Calculated properties

Calculations on a P atom (bonded to 3 H, and to Si of the surface) of intact adsorbed PH3 on Si0.5Ge0.5(100)-p(2×2) (clean, asymmetric-dimer model) (surface coverage 0.82 nm⁻²) with HSE06 ΔSCF on r²SCAN+rVV10 geometries (remark: not checked against measurements; one random arrangement of the alloy) yield a phosphorus 2p3/2 core-electron binding energy shift (ΔCEBE) from P bonded to 3 H in gaseous PH3 of -0.20 eV.
With PBEsol ΔSCF on r²SCAN+rVV10 geometries, we obtain for an O atom (in Cl3HMoO2; bonded to O and Mo) of the adsorbed product of the step O-MoCl4* + H2O2 → O-MoCl3(OOH)* + HCl (earlier: MoCl5 binds at O-H and loses Cl as HCl) on hydroxylated α-cristobalite SiO2(101) (single silanols, 4.9 OH/nm²) (surface coverage 0.61 nm⁻²) (remark: its lab check passed, but had no case like this; the product may have lower forms; less sure, as electrons probably drifted into a level that the hole pulls down) an O 1s core-level binding energy (CLBE, from the surface's pre-adsorption vacuum level, aligned to one measured peak) of 539.25 eV and an O 1s BE shift from the substrate signal of 1.31 eV.
With PBEsol ΔSCF on r²SCAN+rVV10 geometries, we obtain for an N atom (in C6H16NSi; bonded to 2 C and Si) of reacted SiH3(NiPr2) (split into C6H16NSi (on O) and H (on Zn)) on hydroxylated (0001) slab of wurtzite ZnO (bridging OH: 5.6 nm⁻²) (surface coverage 0.92 nm⁻²) (remark: not checked against measurements; the slab has an unscreened polarization field; other products may be lower) a N 1s binding energy shift relative to N bonded to 2 C and Si in gas-phase SiH3(NiPr2) of -2.07 eV.
Calculations on a surface Si atom (bonded to H and 2 Si; level with the adsorbate-free surface's top heavy atom) beside intact adsorbed OH on Si(100)-(2×1), with one H on each dimer atom (coverage 0.85 per nm²) with r²SCAN ΔSCF on r²SCAN+rVV10 geometries (remark: its lab check passed, but had no case like this; a bond of the surface opens) yield a Si 2p3/2 core-level binding energy (CLBE, from the surface's pre-adsorption vacuum level, aligned to one measured peak) of 104.06 eV, a Si 2p3/2 BE shift from the substrate signal of 0.21 eV, an initial-state term of ΔEB(Si 2p3/2) relative to the substrate line of 0.08 eV and a final-state (screening) contribution to the Si 2p3/2 binding energy shift from the substrate line of 0.13 eV.
With HSE06, we obtain for interstitial hydrogen in amorphous indium gallium magnesium oxide (In:Ga:Mg = 1:1:1) (Fermi level at the conduction band edge, relative to ½H2) (remark: a learned potential made the glass; not checked against measurements; some of its traps are shallow in r2SCAN, and may ionise in a larger cell) a σ of the defect formation energy E^f over all sampled sites for q = -1 of 0.40 eV.
Calculations on grain-boundary diffusion of Ti along the Σ11 (113)[1-10] symmetric tilt boundary of fcc Al with RPBE (remark: the same calculation in r2SCAN missed its lab check) yield a diffusion activation energy along [1-10], including any defect formation of 1.57 eV and a diffusion activation energy along [33-2], including any defect formation of 2.08 eV.
Calculations on an additional O atom in a-Ru72B28 (avg. over cells, w/o ZPE) with r²SCAN (remark: not checked against measurements; a most stable site has a host atom moved to another place, and a lower one may have been missed; an unconverged hop may be higher; leaves out a cell with no converged saddle; for H in metallic glasses such barriers are mostly above the measured ones; a learned potential made the glass) yield an activation energy for diffusion of 1.74 eV.
With B3LYP-D4/C-PCM, we obtain for the aqueous cleavage of the Ge-Ge bond of GeH3-GeH3 (a cluster model of germanium) by water (helped by NH3) (microsolvated by 3 additional H2O, c(etchant) = 1 mol/L, direct path without an adduct) (remark: this method missed its lab check; ωB97M-V's barriers for Ge and SiGe are far above those from measured etch rates) a Gibbs free energy rise ΔG (25 °C, between the two barrier-defining points of ωB97M-V) of 134.3 kJ mol⁻¹.